DFT results

Task: estimate the transition-state theory on ωB97M-V//r2SCAN+rVV10 result for H2O adsorbed on a full inhibitor layer of ethanol (bound by EtOH + OH* → C2H5O* + H2O; 5.4 per nm²) on amorphous Al2O3 with 7.2 OH per nm² (1.11 nm² cell) (remark: r2SCAN+rVV10 missed its lab check on layers' densities and losses; one patch of a glass that a learned potential made; the reference surface relaxed to a lower form; the slab has a lower form).
Answer: Arrhenius activation energy E_a,des for desorption of the intact molecule, T = 250 °C 0.73 eV, log10 of the rate coefficient for molecular desorption in s⁻¹ at 150 °C 7.4, log10 of the rate coefficient for molecular desorption in s⁻¹ at 250 °C 9.1, log10 of the rate coefficient for molecular desorption in s⁻¹ at 350 °C 10.2 and log10 of the rate coefficient for molecular desorption in s⁻¹ at 450 °C 11.0

Q: What does transition-state theory on r2SCAN+rVV10 give for tris(dimethylamino)silane adsorbed on a full inhibitor layer of aniline (bound by aniline → C6H6N* + ½ H2; 2.0 per nm²) on clean (110) surface of tungsten (in-plane cell area 1.48 nm²) (remark: not checked against measurements; its electronic state is in doubt; with estimated vibrations)?
A: The Arrhenius activation energy E_a,des for desorption of the intact molecule, T = 250 °C is 0.86 eV, the log₁₀ of the Arrhenius prefactor for desorption of the intact molecule, in s⁻¹, at 250 °C is 18.3, the log10 of the rate coefficient for molecular desorption in s⁻¹ at 150 °C is 8.0, the log10 of the rate coefficient for molecular desorption in s⁻¹ at 250 °C is 10.0 and the log10 of the rate coefficient for molecular desorption in s⁻¹ at 350 °C is 11.3.

Task: estimate the transition-state theory on rev-vdW-DF2//r2SCAN+rVV10 result for bis(cyclopentadienyl)dihydridomolybdenum adsorbed on a full inhibitor layer of bis(dimethylamino)dimethylsilane (bound by SiMe2(NMe2)2 → SiC6H17N2* + ½ H2; 2.0 per nm²), less one molecule per cell, on clean (110) surface of molybdenum (in-plane cell area 1.54 nm²) (remark: not checked against measurements; with estimated vibrations).
Answer: Arrhenius activation energy E_a,des for desorption of the intact molecule, T = 250 °C 2.13 eV, log10 of the rate coefficient for molecular desorption in s⁻¹ at 150 °C -6.9, log10 of the rate coefficient for molecular desorption in s⁻¹ at 250 °C -2.0 and log10 of the rate coefficient for molecular desorption in s⁻¹ at 350 °C 1.3

Task: estimate the transition-state theory on optB88-vdW//r2SCAN+rVV10 result for MoCl5 adsorbed on a full inhibitor layer of HCOOH (bound by HCOOH → CHO2* + ½ H2; 5.6 per nm²), less one molecule per cell, on bare TiN(100) slab (in-plane cell area 1.78 nm²) (remark: not checked against measurements; with estimated vibrations).
Answer: Arrhenius activation energy E_a,des for desorption of the intact molecule, T = 400 °C 2.34 eV, log10 of the rate coefficient for molecular desorption in s⁻¹ at 250 °C -3.3, log10 of the rate coefficient for molecular desorption in s⁻¹ at 400 °C 1.7 and log10 of the rate coefficient for molecular desorption in s⁻¹ at 550 °C 4.9

Task: estimate the transition-state theory on optB88-vdW//r2SCAN+rVV10 result for MoOCl4 adsorbed on bare amorphous HfO2 (1.19 nm² cell) (remark: not checked against measurements; one patch of a glass that a learned potential made; the adsorbed molecule has a nearly broken bond).
Answer: Arrhenius activation energy E_a,des for desorption of the intact molecule, T = 250 °C 2.49 eV, log10 of the rate coefficient for molecular desorption in s⁻¹ at 150 °C -12.0, log10 of the rate coefficient for molecular desorption in s⁻¹ at 250 °C -6.3, log10 of the rate coefficient for molecular desorption in s⁻¹ at 350 °C -2.5 and log10 of the rate coefficient for molecular desorption in s⁻¹ at 450 °C 0.3

Task: estimate the transition-state theory on rev-vdW-DF2//r2SCAN+rVV10 result for MoCl5 adsorbed on a full inhibitor layer of CF3C2H4SH (bound by CF3C2H4SH + NH2* → C3H4SF3* + NH3; 3.4 per nm²), less one molecule per cell, on a-Si3N4 surface bearing 4.3 NH2 groups and 4.3 NH groups per nm² (in-plane cell area 1.16 nm²) (remark: not checked against measurements; one patch of a glass that a learned potential made; the reference layer relaxed to a lower form; the slab has a lower form; with estimated vibrations).
Answer: Arrhenius activation energy E_a,des for desorption of the intact molecule, T = 400 °C 0.86 eV, log10 of the rate coefficient for molecular desorption in s⁻¹ at 250 °C 10.0, log10 of the rate coefficient for molecular desorption in s⁻¹ at 400 °C 11.9 and log10 of the rate coefficient for molecular desorption in s⁻¹ at 550 °C 13.0

Q: What does transition-state theory on r2SCAN+rVV10 give for tricarbonyl(trimethylenemethane)ruthenium adsorbed on a full inhibitor layer of butanal (bound by butanal → C4H7O* + ½ H2; 3.8 per nm²) on clean (0001) surface of ruthenium (in-plane cell area 1.57 nm²) (remark: not checked against measurements; with estimated vibrations)?
A: The Arrhenius activation energy E_a,des for desorption of the intact molecule, T = 250 °C is 0.50 eV, the log₁₀ of the Arrhenius prefactor for desorption of the intact molecule, in s⁻¹, at 250 °C is 17.6, the log10 of the rate coefficient for molecular desorption in s⁻¹ at 150 °C is 11.6 and the log10 of the rate coefficient for molecular desorption in s⁻¹ at 250 °C is 12.8.

Q: What does transition-state theory on rev-vdW-DF2//r2SCAN+rVV10 give for trimethylaluminium adsorbed on a full inhibitor layer of bis(dimethylamino)dimethylsilane (bound by SiMe2(NMe2)2 + H* → SiC4H12N* + C2H7N; 2.1 per nm²) on a-SiO2 (4.1 OH/nm²) (in-plane cell area 1.45 nm²) (remark: not checked against measurements; one patch of a glass that a learned potential made; the slab has a lower form; with estimated vibrations)?
A: The Arrhenius activation energy E_a,des for desorption of the intact molecule, T = 250 °C is 1.08 eV, the log10 of the rate coefficient for molecular desorption in s⁻¹ at 150 °C is 5.9, the log10 of the rate coefficient for molecular desorption in s⁻¹ at 250 °C is 8.4 and the log10 of the rate coefficient for molecular desorption in s⁻¹ at 350 °C is 10.1.

Task: estimate the transition-state theory on optB88-vdW//r2SCAN+rVV10 result for tricarbonyl(trimethylenemethane)ruthenium adsorbed on a full inhibitor layer of 1-octanethiol (bound by OctSH → C8H17S* + ½ H2; 6.1 per nm²), less one molecule per cell, on clean (111) surface of copper (in-plane cell area 1.48 nm²) (remark: not checked against measurements; with estimated vibrations).
Answer: Arrhenius activation energy E_a,des for desorption of the intact molecule, T = 250 °C 0.67 eV, log10 of the rate coefficient for molecular desorption in s⁻¹ at 150 °C 9.5, log10 of the rate coefficient for molecular desorption in s⁻¹ at 250 °C 11.1 and log10 of the rate coefficient for molecular desorption in s⁻¹ at 350 °C 12.1

Task: estimate the transition-state theory on r2SCAN+rVV10 result for bis(cyclopentadienyl)dihydridomolybdenum adsorbed on hydroxylated monoclinic ZrO2 (-111) surface with a bridging OH density of 4.5 nm⁻² (in-plane cell area 1.33 nm²) (remark: not checked against measurements; includes a rearrangement of the surface).
Answer: Arrhenius activation energy E_a,des for desorption of the intact molecule, T = 250 °C 0.91 eV, log₁₀ of the Arrhenius prefactor for desorption of the intact molecule, in s⁻¹, at 250 °C 17.3, log10 of the rate coefficient for molecular desorption in s⁻¹ at 150 °C 6.5, log10 of the rate coefficient for molecular desorption in s⁻¹ at 250 °C 8.6, log10 of the rate coefficient for molecular desorption in s⁻¹ at 350 °C 9.9 and log10 of the rate coefficient for molecular desorption in s⁻¹ at 450 °C 10.9